Simulation summary

When the (010) surface of ordered Ga₀.₄Al₀.₆As₀.₂Sb₀.₈ (space group Cm) (8.6 Å thin film) is calculated with rMS-RPBEl, the calculated band-gap energy is 0.95 eV.
When C₅Mo₂Si₃ (space group Imm2) is calculated with MS1 (remark: doubtful: it includes the strain energy of another functional's geometry), the formation energy per atom is 0.41 eV per atom.
When AlKS₂ (space group C2/c) is calculated with PBEsol+D3(BJ), the formation energy per atom is -1.44 eV per atom.
When a Cd substitutional on Na in BiNaO₆Sc₂ (space group R3) (1-in-4 replacement) is calculated with HSE06 hybrid DFT (remark: doubtful), the calculated max. energy gap near EF is 2.834 eV.